Simulation summary

calcium fluoride phosphate [P63/m, hexagonal] / DFT-r2SCAN / bulk elastic modulus: 95 GPa [expt.: bulk modulus 94 GPa (fluorapatite, mineral, ultrasonic)]
Pd3Ag4 [Immm] / r2SCAN, with independent particles / k_film(365 nm): 2.45 / film refractive index at 365 nm: 1.77
CaTcO3 [Pnma] / DFT-r2SCAN / calculated density: 5.33 g cm⁻³ / formation energy with respect to competing phases: -56 meV atom⁻¹ / cohesive energy of the solid: 5.81 eV atom⁻¹
Ge1 Ni4 O8 Ti1 [F-43m, cubic] / Meep, on r2SCAN+U with the gap of HSE06 / extinction ratio of the wire-grid polariser at a wavelength of 365 nm: 0.0 dB / wire-grid polarizer transmittance at 365 nm: 96 %
Li2 Se4 Sn1 Zn1 [I-42m, tetragonal] / r2SCAN+rVV10 / calculated density: 4.43 g cm⁻³ / formation energy with respect to competing phases: 9 meV atom⁻¹ / cohesive energy of the solid: 3.32 eV atom⁻¹ [expt.: Li2 Se4 Sn1 Zn1 (monoclinic, Pc): density 4.362 g/cm³ (calculated from X-ray cell)]
Al3CrO6 [R3] / DFT-r2SCAN / site magnetic moment (max.): 2.40 μB / magnetisation μ0M: 0.00 T / magnetic energy difference ΔE = E_other − EFM (lowest-energy other order): -2 meV per magnetic atom
LaRhSi [P213] / r2SCAN+rVV10 / shear modulus G: 20 GPa / E: 57 GPa
Ag2 Hg1 S3 Se1 Si1 [Pmn21, orthorhombic] / DFT-HSE06 / V/N: 23 Å3/atom
In2 Ir5 Sn5 [I4mm, tetragonal] / DFT-r2SCAN / bulk elastic modulus: 155 GPa
ordered CdTe0.75S0.25 [Pmm2, orthorhombic] / r2SCAN+rVV10 / calculated density: 5.62 g cm⁻³ / formation energy with respect to competing phases: 21 meV atom⁻¹ / cohesive energy of the solid: 2.55 eV atom⁻¹
Al2 Cu4 Mg3 [C2/m, monoclinic], (110) surface / DFT-r2SCAN / surface energy γ: 1.4 J/m²
cubic zinc peroxide / Boltzmann equation in r2SCAN / relative coherence contribution to the lattice thermal conductivity at 300 K (BTE, r2SCAN): 3.50 % / κL anisotropy (max/min) at 300 K from the r²SCAN phonon BTE: 1.00 / minimum principal component of κph(300 K) from the BTE at the r²SCAN level: 12.86 W m-1 K-1 / r2SCAN BTE mode-averaged phonon linewidth normalized by frequency at 300 K: 2.35 % / orientationally averaged κ_lat at 300 K from r2SCAN: 12.9 W m-1 K-1